## Ga<sub>2</sub>AlIn<sub>3</sub>N<sub>6</sub> (No. 1)
MACE-MPA-0+D3(BJ) (machine-learned potential) results
formation energy: -0.4 eV per atom

## Zr<sub>2</sub>Ni<sub>2</sub>Ag (No. 127)
optPBE-vdW results
formation energy: -0.4 eV per atom

## MnGaGe(100) surface (No. 139), 7.8 Å thin film
HSE12s results
computed band gap: 0.0 eV

## BaMgAu(10-10) surface (No. 189), 7.0 Å thin film
GGA-PBEsol results
surface energy: 0.6 J/m²

## L12 Fe<sub>3</sub>Pt (No. 221), Ti<sub>Pt</sub> defect, 1 out of 8
GAM results
remark: doubtful
density of states within about 0.4 eV of the Fermi level: 1.021 states/eV per atom
spin polarisation near the Fermi level: -71.25 %
net spin moment of the cell: 70.45 μB
largest spin moment on one atom: 2.942 μB

## Ga<sub>4</sub>P<sub>3</sub>As (No. 6), S<sub>P</sub> defect (site 5 of 6), 1 out of 12
mBEEF results
remark: doubtful: it includes the strain energy of another functional's geometry
substitution energy: 0.9 eV

## Cd5S3SeTe (Imm2)
GGA-PBEsol results
mean electron effective mass: 0.07 electron masses

## YbNi<sub>2</sub>B<sub>2</sub>C (No. 139)
HSE results
computed band gap: 0.0 eV
experiment: band gap = 0 eV (a metal, no gap)

## Ga<sub>2</sub>Al<sub>2</sub>P<sub>3</sub>Sb (No. 38), neutral V<sub>P</sub> defect (site 2 of 2), calculated in a cell of 32 atoms
GGA-PBEsol results
remark: doubtful
net spin moment of the cell: 0.176 μB
largest spin moment on one atom: 0.018 μB

## Al<sub>2</sub>Se<sub>3</sub> (No. 109), In<sub>Al</sub> defect, 1 out of 16
PET-OMat-S (machine-learned potential) results
substitution energy: 0.8 eV

## PdNiIn4 (Fmmm), Zn substituting for In, 1 in 16
r²SCAN results
lattice constant a: 8.943 Å
lattice constant b: 9.053 Å
lattice constant c: 11.55 Å
mean distance from the doped site to its 4 nearest neighbours: 2.638 Å
change in volume per atom: -0.885 %

## Ba<sub>2</sub>RuAlO<sub>6</sub> (No. 166)
rev-vdW-DF2 results
remark: not the ground state
largest spin moment on one atom: 1.834 μB